Computed values

clean Cu(111) surface, reaction [C2H3O2]* + Ru(chd)(CO)3 → [C2H3O2]Ru(chd)(CO)2* + CO (Ru(chd)(CO)3 = tricarbonyl(1,3-cyclohexadiene)ruthenium) at a full inhibitor layer of acetic acid (bound by AcOH → C2H3O2* + ½ H2; 6.7 per nm²), less one molecule per cell,, surface cell area 1.48 nm² by r2SCAN+rVV10 (remark: an unconfirmed saddle) -> reacting Ru-O distance at the transition state 2.64 Å, reacting Ru-C distance at the transition state 2.73 Å